First-principles data

Crystal  System  Theory  Remark  Result
aluminum nitride  chromium-for-aluminum substitution, N↑ − N↓ equivalent to 2 μB at q = +1 and 3 μB at q = 0  HISS  such barriers missed their lab check, and real ones can be far lower  Marcus barrier height for electron trapping at the defect with charge +1 2.35 eV; hole capture barrier E_b (classical, CCD, initial charge state q = 0) 0.88 eV; activation barrier for capture of a hole at charge 0, Marcus model 0.65 eV
monoclinic hafnium oxide  magnesium-for-hafnium substitution neighboring interstitial lithium, charge 0, spin 1/2, about C1 symmetry, nucleus: Hf with 7 O at 2.03 to 2.23 Å, 2.18 Å from the atom with the most spin  r2SCAN on HSE06 geometries  this charge is never the stable one  Voronoi atomic spin population ρ -0.013 electrons
CH₃OH adsorbed on the Ru(101̄5) surface with 1.8 preadsorbed Cp ligands per nm²  cell cross-section 1.69 nm^2  rev-vdW-DF2  this method missed its lab check on clean surfaces  chemisorption or physisorption energy (negative if bound) -0.82 eV
inward N diffusion at stepped Mo(321)  10.8 N/nm² adlayer (6/cell), weakest-bound atom, subsurface ≤ 2.15 Å deep → 2.15–4.3 Å deep, most stable site of each range, rest on the surface  BEEF-vdW + harmonic transition-state theory on rescaled rev-vdW-DF2 geometries and vibrations  not checked against measurements; metastable, as a structure with another adatom moved lies lower; a whole plane shifted sideways, so it may depend on the slab's size  log₁₀ k (T = 200 °C, k in s⁻¹) -5.5; log₁₀ k (T = 300 °C, k in s⁻¹) -2.3; log₁₀ k (T = 400 °C, k in s⁻¹) 0.0